Simulation summary

- ordered Mg0.75Zn0.25O [Cm]: PBEsol energy of formation -2.36 eV/atom
- Co1 Ni2 Si2 Ti1 [P21/m]: LDA density of states within about 0.4 eV of the Fermi level 0.678 states/eV per atom
- Mg2Zn3Se4Te [R3m]: PBEsol lowest optical phonon at the zone centre (negative if imaginary) 24.49 cm⁻¹
- Al1 C1 La1 Y2 [P4/mmm], Al_{La}[0], 40-atom supercell: HSE06 density of states within about 0.4 eV of the Fermi level 0.303 states/eV per atom
- LuHCl, neutral H vacancy in a sheet, 24-atom cell: optB88-vdW (remark: doubtful) work function 3.85 eV
- Nb2Pd9Zn [P4/mmm], neutral Pd vacancy (site 2 of 4), 24-atom cell: r²SCAN (remark: doubtful: the average over energy may be far from the value at the Fermi level itself, and can even change the other way) density of states within about 0.4 eV of the Fermi level 0.484 states/eV per atom
- In2 N7 Sc4 Y1 [C2/m]: PBEsol (remark: doubtful) mean electronic relative permittivity 9.572, long-wavelength refractive index (mean over directions) 3.094
- ordered SrTe2.5Se0.5 [Cmm2]: mTASK mean electron mass 0.64 m_e
- strontium stannate [C2221], Vac_{O}[0] (site 3 of 4), 40-atom simulation cell, with respect to the elemental phases: r²SCAN defect formation energy 4.22 eV
- ordered Sn0.25Si0.75 [Pm], Vac_{Si}[0] (site 9 of 9), 24-atom supercell, Si-rich conditions: LDA (remark: doubtful: it includes the strain energy of another functional's geometry) defect formation energy 1.26 eV
- gittinsite (CaZrSi2O7), Sb_{Si}, 1 out of 6: PBEsol substitution energy 6.42 eV
- Mn1 Rh3 Ti4(110) [P4/mmm], 4.2 Å slab: r2SCAN+rVV10 density of states within about 0.2 eV of the Fermi level 0.783 states/eV per atom
- Fe4 Ni1 Pt1, slab cut parallel to the (110) plane, ~8 Å thick, indexed on the ordered crystal's axes, outermost Fe replaced by Cu: HSE06 work function 4.60 eV
- Ge1 Mn1 Y1(001) [P4/nmm], 14.3 Å slab: PBEsol density of states within about 0.2 eV of the Fermi level 0.564 states/eV per atom, spin polarisation near the Fermi level -51.77 %, largest spin moment on one atom 2.092 μB
- HfSTe [P21/m]: LDA theoretical gap between filled and empty levels 0.000 eV
- Ca2 Ni1 Zn7 [C222], Ag_{Zn} (site 2 of 5), 1 out of 21: PBEsol (remark: doubtful) substitution energy 0.15 eV